Calculated properties

According to PBEsol on HSE06 geometries, Lu on Hf's site next to a vacancy of O in monoclinic HfO2 in P21/c (charge 0, spin 1/2, on the O site with 3 Hf at a mean 2.08 Å, about C1 symmetry, nucleus: Hf with 6 O at 2.04 to 2.23 Å, 3.44 Å from the atom with the most spin) has an atomic spin population (Voronoi partitioning) of 0.202 electrons.
At the r²SCAN on HSE06 geometries level, a gold substitutional adjacent to a sulfur substitutional in Si (charge 0, spin 1/2, about Cs symmetry, nucleus: Si with 3 Si at 2.32 to 2.34 Å and 1 Au at 2.35 Å, 2.35 Å from the atom with the most spin) shows an atomic spin population (Voronoi partitioning) of 0.007 electrons.